First-principles data

Pd₃In [Pm3̄m, No. 221]
functional: r2SCAN
elastic constant (C11): 182 GPa
elastic constant (C12): 150 GPa
elastic constant (C44): 69.3 GPa

Mg₅Pd [P6̄2m, No. 189]
functional: r2SCAN
interband ε2 (0.5 eV): 81
interband ε2 (0.75 eV): 28
interband ε2 (1 eV): 14
interband ε2 (1.25 eV): 14
interband ε2 (1.5 eV): 26
interband ε2 (2 eV): 23

Ba₂CuSi [Amm2, No. 38]
functional: r2SCAN
resistivity times mean free path along worst axis: 63.9 ×10⁻¹⁶ Ω m²

Ba₅GaAt₅ [C2/m, No. 12]
functional: r2SCAN+rVV10
electrons per atom (filled shells, At 6p): 5.7
band centre from the Fermi level (filled shells, At 6p): -4.56 eV

kappa-phase Hf₉W₄Fe
functional: r2SCAN
states at Fermi level with spin-orbit coupling: 0.98 per eV per atom
cohesive energy with spin-orbit coupling: 6.43 eV/atom

Sc₅Ga₃Al [P6₃/mcm, No. 193]
functional: r2SCAN
mean Bader charge (Sc): 1.35 e
mean Bader charge (Ga): -1.98 e
mean Bader charge (Al): -0.81 e

RbScTiBr₆ [C2/c, No. 15]
functional: r2SCAN+U+rVV10 shifted to the HSE06 gap
refractive index at 589 nm (along c): 1.85
refractive index at 589 nm (along a): 1.96
refractive index at 589 nm (along b): 1.98

ZnGa6Al [C2/m]
functional: r2SCAN
volume: 17.9 Å³ per atom

Cs₂Bi₂PuS₆ [C2/m, No. 12]
functional: r2SCAN+rVV10 shifted to the HSE06 gap
refractive index at long wavelengths: 2.47
electronic permittivity: 6.13
refractive index at 589 nm: 2.74
birefringence at long wavelengths: 0.232
birefringence at 589 nm: 0.398
onset of direct absorption at 1 per μm: 2.04 eV

NiZnP [F4̄3m, No. 216]
functional: r2SCAN
elastic constant (C11): 173 GPa
elastic constant (C12): 129 GPa
elastic constant (C44): 28.8 GPa

Zr₆P₂O [C2/m, No. 12]
functional: r2SCAN
resistivity times mean free path along worst axis: 43.5 ×10⁻¹⁶ Ω m²

MgFe2O(PO4)2 [Pnma]
functional: r2SCAN+U
electrons per atom (filled shells, Fe 3d): 5.6
band centre from the valence band top (filled shells, Fe 3d): -5.67 eV
electrons per atom (filled shells, P 3p): 1.0
band centre from the valence band top (filled shells, P 3p): -5.48 eV
electrons per atom (filled shells, O 2p): 5.1
band centre from the valence band top (filled shells, O 2p): -3.18 eV